Simulation summary

[HSE06] YPd2Ga, (100) film, about 7 Å thick: average DOS within approximately ±0.2 eV of the Fermi level = 0.521 states/eV per atom
[LDA] AcCN2F in P21/m, Sb_C defect, substitution level 1/6 (remark: doubtful: it includes the strain energy of another functional's geometry): substitution energy E_sub = 4.72 eV
[r2SCAN] ordered AlP0.4As0.2Sb0.4 in R3m, (11-20)-oriented surface, 6.1 Å thin film: E_vac − E_CBM = 4.95 eV
[CAM-B3LYP] SnPtLaLi in F-43m: calculated largest energy gap near the Fermi level = 2.830 eV, calculated electronic gap between occupied and empty levels = 2.830 eV
[PBEsol] Rb2ReBr6 in Fm-3m, (110) surface, 11.1 Å film (remark: not the ground state): surface energy γ = 0.09 J/m2
[HSE06] Hf4CN3 in P4/mmm, (110)-oriented surface, 11.3 Å thin film (remark: doubtful: it includes the strain energy of another functional's geometry): surface energy γ = 1.65 J/m2
[HSE06] CuSr2O3 in Immm, Ag_Sr defect, substitution level 1/10: average DOS within approximately ±0.4 eV of the Fermi level = 0.066 states/eV per atom
[WC] Rh6SrSb3As in P-6m2, Ni_Rh defect (11-fold site), substitution level 1/18: average DOS within approximately ±0.4 eV of the Fermi level = 0.485 states/eV per atom
[SOGGA] NbSn3TiS10 in P3m1, neutral Ti_Sn defect (site 2 of 3), relative to the pure elements, supercell of 45 atoms (remark: doubtful: it includes the strain energy of another functional's geometry): formation enthalpy = -1.95 eV
[r2SCAN] Sn3Pb3S4Se2 in P3m1, neutral v_Se defect (next to 3 Pb and 3 Sn), calculated in a cell of 36 atoms: average outward movement of the atoms coordinating the defect site = -0.200 angstrom
[PBEsol] CuSi2P3 in Cc, As_P defect (site 2 of 3), substitution level 1/18 (remark: doubtful: the cell isn't fully relaxed): substitution energy E_sub = 0.40 eV
[HSE06] BiTaO4 in P-1, Nb substituting for Bi (site 1 of 2), 1 in 4: substitution energy E_sub = -1.64 eV
[HSE06] SnY4PTe2 in P2/m, neutral Y_Sn defect, calculated in a cell of 32 atoms: average DOS within approximately ±0.4 eV of the Fermi level = 0.342 states/eV per atom
[r2SCAN+SOC] Cu2Au3Pd3 in Immm, (100)-oriented surface, 7.8 Å thin film (remark: doubtful: it includes the strain energy of another functional's geometry): surface energy γ = 1.59 J/m2
[rSCAN] AlCr3Mn2Se8 in R-3m, neutral v_Mn defect, relative to the pure elements, supercell of 28 atoms (remark: doubtful: it includes the strain energy of another functional's geometry): formation enthalpy = 2.68 eV
[PBEsol] CaY2Au3 in P4/mmm, (101) surface, 10.1 Å film: surface energy γ = 1.24 J/m2
[LDA] 6R-TaS2: average DOS within approximately ±0.4 eV of the Fermi level = 0.529 states/eV per atom
[MS-PBEl] HfCrAl6 in P4/mmm, neutral Cr vacancy, 32-atom cell, from the pure elements (remark: doubtful: it includes the strain energy of another functional's geometry): formation enthalpy = 1.36 eV
[MS0] plattnerite (PbO2), Sr_Pb defect, substitution level 1/8 (remark: doubtful: it includes the strain energy of another functional's geometry): substitution energy E_sub = -0.80 eV
[PBEsol] Sn2Ir2Ce in P4/nmm: average DOS within approximately ±0.2 eV of the Fermi level = 1.519 states/eV per atom, DOS spin polarization near EF = 59.59 %, max. atomic spin moment ms = 0.650 Bohr magnetons
[HISS] ThSb, film with its surfaces parallel to the (110) planes, thickness ≈ 11 Å, Gd substituted for the outermost Th: magnetic moment = 2.01 μB/atom
[PBEsol] AlIn5As6 in P-1, neutral v_In defect (site 1 of 3), calculated in a cell of 36 atoms: average DOS within approximately ±0.4 eV of the Fermi level = 0.421 states/eV per atom
[HSE06] HfGeO4 in P4/nbm, neutral v_O defect, calculated in a cell of 48 atoms: calculated largest energy gap near the Fermi level = 4.186 eV, calculated electronic gap between occupied and empty levels = 4.186 eV
[r2SCAN] WCoGdNaO6 in P21, Li_Co defect, substitution level 1/4: average DOS within approximately ±0.4 eV of the Fermi level = 0.144 states/eV per atom, DOS spin polarization near EF = -96.25 %, net spin magnetic moment per cell = 38 Bohr magnetons, max. atomic spin moment ms = 6.928 Bohr magnetons